Within r2SCAN meta-GGA, NaMnTe2 (P3121) is found to have a maximum on-site magnetic moment of 4.18 Bohr magnetons, a μ_0M of 0.42 T, a magnitude of the spin polarisation P at the Fermi energy of 100 % and an energy change from FM to the most stable non-FM ordering of 50 meV per magnetic atom. Within DFT (PBE), ZrMnGe (P-62m) is found to have a maximum on-site magnetic moment of 2.80 Bohr magnetons, a μ_0M of 0.58 T, a magnitude of the spin polarisation P at the Fermi energy of 33 % and an energy change from FM to the most stable non-FM ordering of 52 meV per magnetic atom. Within r²SCAN+U, MnP2O7 (P63/m) (remark: the magnetic order is undecided) is found to have a maximum on-site magnetic moment of 2.58 Bohr magnetons, a μ_0M of 0.29 T and an energy change from FM to the most stable non-FM ordering of 0.0 meV per magnetic atom. Within r2SCAN meta-GGA, Ag7ZrF15 (Cm) (remark: the magnetic order is undecided) is found to have a maximum on-site magnetic moment of 0.50 Bohr magnetons, a μ_0M of 0.01 T, a magnitude of the spin polarisation P at the Fermi energy of 36 % and an energy change from FM to the most stable non-FM ordering of 0.0 meV per magnetic atom.